DFT results

Cu₂TiS₃ (C2/m); r²SCAN + SOC (remark: The undoped crystal's own electrons and holes change the coefficient by 10 μV/K or more up to 10¹⁹ per cm³ at 600 K and up to 10²⁰ at 900 K, and the second set's often at heavier doping and lower temperature too. Those values hang on the gap, and on giving electrons and holes the same relaxation time. r2SCAN usually makes a gap too narrow. HSE06 gives these bands a gap of 1.03 eV); undoped electrical conductivity over relaxation time along the third principal axis at 300 K: 0.0011 ×10¹⁸ per Ω m s; undoped electrical conductivity over relaxation time along the third principal axis at 600 K: 0.11 ×10¹⁸ per Ω m s; undoped electrical conductivity over relaxation time along the third principal axis at 900 K: 0.58 ×10¹⁸ per Ω m s
K₃FeO₂ (P4₁2₁2); r2SCAN (remark: without LO-TO splitting); highest Γ-point phonon frequency: 707 1/cm
Na₂GeO₃ (Cmc2₁), temperature: 300 K; r2SCAN; median phonon MFP for thermal transport: 24 nm; median heat-carrier speed: 2.9 km s⁻¹; median τ of heat-carrying phonons: 8.0 ps
LiYS2 (R-3m), electrons; HSE06 + SOC; Seebeck coefficient α for a doping density of 1e+18/cm³ at 300 K: -514 μV/K; Seebeck coefficient α for a doping density of 1e+19/cm³ at 300 K: -317 μV/K; Seebeck coefficient α for a doping density of 1e+20/cm³ at 300 K: -139 μV/K; Seebeck coefficient α for a doping density of 1e+21/cm³ at 300 K: -36 μV/K